{"compound": "bilayer of GaSe-type Ga2SeTe (Se-Ga-Ga-Te from the bottom) on GaSe-type Ga2SeTe (Te-Ga-Ga-Se from the bottom) midway between AbbA BaaB and AbbA CbbC stacking", "system": "bottom-up stacking notation, uppercase anions", "method": "r2SCAN+rVV10", "remark": "not checked against measurements", "ΔE w.r.t. AbbA BaaB stacking [meV per unit cell]": 15.38, "interlayer spacing d (between the facing atomic planes) [angstrom]": 3.372}
{"compound": "antiparallel bilayer of GaSe-type InS with its upper layer shifted 5/6 of the cell's long diagonal from AbbA AccA stacking", "system": "sites lettered from the bottom, anions in capitals, AbbA BaaB is at 1/3", "method": "r2SCAN+rVV10", "remark": "not checked against measurements", "ΔE w.r.t. AbbA BaaB stacking [meV per unit cell]": 57.10, "interlayer spacing d (between the facing atomic planes) [angstrom]": 3.447}
{"compound": "Ga2SSe bilayer of GaSe-type layers in AbbA CbbC stacking, the lower layer S-Ga-Ga-Se and the upper Se-Ga-Ga-S from the bottom", "system": "bottom-up stacking notation, uppercase anions", "method": "DFT (LDA)", "remark": "not checked against measurements", "ΔE w.r.t. AbbA BaaB stacking [meV per unit cell]": 6.55, "interlayer spacing d (between the facing atomic planes) [angstrom]": 3.144, "interlayer shear mode frequency in the rigid-layer approximation [cm-1]": 13.7, "interlayer breathing mode frequency in the rigid-layer approximation [cm-1]": 25.0}